DFT results

| Crystal | Case | Theory | Remark | Result |
|---|---|---|---|---|
| Cr3Ga/BAs(001) Schottky junction | - | r2SCAN meta-GGA | - | specific interfacial energy 1.64 J m⁻² |
| O dissolved in Ir at 800 K | - | r2SCAN meta-GGA | - | grain boundary segregation free energy -1.238 eV; segregation energy at the most favorable site -1.461 eV; volume increase per atom of solute in solid solution 0.693 Å³ |
| type-B CoSi2(111)/Si(111) interface with Al substituted for Si | 1.95·10¹⁴ at./cm² | r2SCAN meta-GGA | the contact is strongly strained; an idealized interface; this method failed its lab check | E(Si site, CoSi2 atomic layer 3) − E(main interface site) 0.24 eV; substitutional impurity energy on the silicon site in the bulk region of CoSi2, referenced to the principal interface site 0.45 eV |
| AgGaSe2(110) deposited on MgSiAs2(110) | - | r2SCAN+rVV10 with dielectric-dependent hybrid r2SCAN band edges | not checked against measurements | valence band offset (AgGaSe2 relative to MgSiAs2) -0.24 eV; conduction band offset (AgGaSe2 relative to MgSiAs2) -0.61 eV |
| CoAl(111)/SrMg2Bi2(0001) | - | r2SCAN+rVV10 with HSE06 band edges | this method failed a lab check: a barrier's change between two metals on one substrate | electron barrier height 0.26 eV |
| SrSnO3/SrTiO3 heterostructure on a (001) GdScO3 substrate | - | a dielectric-dependent hybrid with spin–orbit coupling | - | valence band offset (SrSnO3 relative to SrTiO3) -1.030 eV; calculated energy gap of SrSnO3 4.499 eV; calculated energy gap of SrTiO3 3.403 eV |
| Tl2PtCl6(111) deposited on CaMg2As2(0001) | - | r2SCAN+rVV10 with HSE06 band edges | - | valence band offset (Tl2PtCl6 relative to CaMg2As2) -2.18 eV; conduction band offset (Tl2PtCl6 relative to CaMg2As2) -1.47 eV |
| I4/mcm Ta2Si(112) on P-3m1 SnSe2(0001) | - | r2SCAN+rVV10 | - | shortest interfacial contact distance 2.45 Å; interface dipole potential step ΔV -1.46 eV |
| PdBi2 contact to 1L PbI2 | - | r2SCAN+rVV10 with HSE06 band edges | this method failed a lab check: a barrier's change between two contacts, against spectra | hole barrier height 2.889 eV |
| CaSb2O6(10-11) deposited on TlI(010) | - | r2SCAN+rVV10 with HSE06 band edges | - | valence band offset (CaSb2O6 relative to TlI) -2.92 eV |
| Be2Fe/α-Ga2O3(0001) Schottky junction | - | r2SCAN with HSE06 band edges | this method failed its lab check | electron barrier height 0.04 eV; hole barrier height 4.58 eV |
| amorphous Ta2O5–InAlAs2 interface | - | dielectric-dependent PBE0 | a learned potential made the glass; this method failed its lab check | calculated energy gap of the insulator 5.679 eV |